compound, space group, method, remark, result
lanthanum cobalt nickel phosphide La2Co3NiP4, P-4m2, r2SCAN meta-GGA, -, average volume per atom 15.2 Å³ per atom
chromium vanadium molybdenum oxide Cr2VMoO6, R3, r2SCAN meta-GGA, -, average spin moment per V atom including induced moments 1.96 μ_B; average spin moment per Mo atom including induced moments 2.53 μ_B
karrooite (magnesium dititanate), -, r2SCAN meta-GGA, -, Ti quadrupolar coupling constant C_Q (absolute value) 10.3 MHz; max. NQR freq. (Ti) 2.20 MHz
CaAgGa2 intermetallic, Pnma, r2SCAN meta-GGA, -, V_zz(Ca) 0.72 ×10²¹ V/m²; η_Q(Ca) 0.93; Ca quadrupolar coupling constant C_Q (absolute value) 0.709 MHz; max. NQR freq. (Ca) 0.138 MHz; V_zz(Ag) 3.96 ×10²¹ V/m²; η_Q(Ag) 0.24
V6SnP, Pm-3, r2SCAN meta-GGA, -, n(V 3d) per atom summed over filled states 4.1; occupied V 3d band center relative to the Fermi level -1.43 eV; n(Sn 5s) per atom summed over filled states 1.3; occupied Sn 5s band center relative to the Fermi level -8.83 eV; n(Sn 5p) per atom summed over filled states 3.2; occupied Sn 5p band center relative to the Fermi level -3.48 eV
Ba3Pt2Bi7, P2/m, r2SCAN+rVV10, -, mean Ba Bader volume 28.3 Å3; mean Pt Bader volume 27.4 Å3; mean Bi Bader volume 34.7 Å3
(H3O)ReO4, P-1, r2SCAN+rVV10 shifted to the HSE06 gap, -, "refractive index n at 37° from [100] (λ = 589 nm) 1.87; index of refraction at 39° to the b-axis for a wavelength of 589 nm 1.91; refractive index (589 nm, 22° from c) 1.93"
La4CTe, C2/c, r2SCAN meta-GGA, -, mean La Bader volume 31.1 Å3; mean C Bader volume 18.7 Å3; mean Te Bader volume 44.2 Å3
H5BNCl, Cmc21, r2SCAN+rVV10, -, average N Bader charge -1.34 e; average H Bader charge 0.01 e; average B Bader charge 2.00 e; average Cl Bader charge -0.73 e
CaMgAl intermetallic, Pmmn, r2SCAN meta-GGA, -, interband ε_2 at 3 eV 10; interband ε_2 at 5 eV 3.3
Ta3SIBr6, P3m1, r2SCAN+rVV10, -, VB1–VB2 splitting 0.00 eV
barium uranate (BaUO4), Pbcm, r2SCAN meta-GGA, -, n(Ba 5p) per atom summed over filled states 5.9; occupied Ba 5p band center relative to the valence band maximum -10.43 eV; n(U 6d) per atom summed over filled states 1.7; occupied U 6d band center relative to the valence band maximum -3.03 eV; n(U 5f) per atom summed over filled states 2.5; occupied U 5f band center relative to the valence band maximum -1.70 eV
RuIr4Ga5 intermetallic, P4/mmm, r2SCAN meta-GGA, "metallic, and in good metals electrons carry most of the heat", "K/G 2.60; longitudinal wave speed c_L 5.00 km/s; transverse speed of sound 2.52 km/s; mean sound speed 2.83 km/s; characteristic Debye temperature Θ 351 K; κ_ph,min 0.97 W/mK"
CrNiIr6 intermetallic, P4/mmm, r2SCAN meta-GGA, -, perceptual lightness L* 87; CIE 1976 a* coordinate 1; yellowness (b*) -2; metric chroma C*_ab 2
La4GeSe2S, Imma, r2SCAN+rVV10, -, calculated energy gap 0.00 eV
KIrTeO6, Imma, r2SCAN meta-GGA, "With all its spins parallel, the crystal lies 54 meV per spin above this order in r2SCAN, which is far more than in the model. So its spins don't follow the model, and none of these values can be relied on", average spin moment per Ir atom including induced moments 1.61 μ_B
SrFeSi4O10, P4/ncc, r2SCAN+U, -, V_zz(Sr) 0.22 ×10²¹ V/m²; η_Q(Sr) 0.00; Sr quadrupolar coupling constant C_Q (absolute value) 1.59 MHz; max. NQR freq. (Sr) 0.265 MHz; V_zz(Fe) 0.78 ×10²¹ V/m²; η_Q(Fe) 0.00
La8SbAs3Te4, R-3m, r2SCAN+rVV10, -, average volume per atom 32.2 Å³ per atom
SrMg14NiO16, Pmmm, r2SCAN meta-GGA, -, magnetic ordering temperature in the mean-field approximation 250 K; asymptotic Curie temperature -233 K; magnon bandwidth W 69 meV; largest spin-wave velocity 45 km/s
HfNb3V8, P3m1, r2SCAN meta-GGA, -, Hf 5d projected DOS at the Fermi level (states/eV per Hf atom) 1.03; Nb 4d projected DOS at the Fermi level (states/eV per Nb atom) 0.75; V 3d projected DOS at the Fermi level (states/eV per V atom) 1.14
UO2At, Cmcm, r2SCAN+rVV10, -, hole effective mass along a 0.41 m₀; effective mass of holes in the c direction 3.3 m₀; b-axis hole effective mass 4.7 m₀
Mg3ZnAl intermetallic, C2/m, r2SCAN meta-GGA, -, V_zz(Zn) -0.95 ×10²¹ V/m²; η_Q(Zn) 0.93; Zn quadrupolar coupling constant C_Q (absolute value) 2.81 MHz; max. NQR freq. (Zn) 0.753 MHz; V_zz(Al) -0.38 ×10²¹ V/m²; η_Q(Al) 0.91
rubidium silver zinc fluoride Rb2AgZnF6, I4/mmm, HSE06 hybrid DFT, -, calculated energy gap 2.16 eV
Sc6Co5Ir intermetallic, Cmmm, r2SCAN meta-GGA, -, stiffness matrix element C11 198 GPa; stiffness matrix element C12 75.7 GPa; stiffness matrix element C13 59.8 GPa; stiffness matrix element C22 194 GPa; stiffness matrix element C23 59.6 GPa; stiffness matrix element C33 213 GPa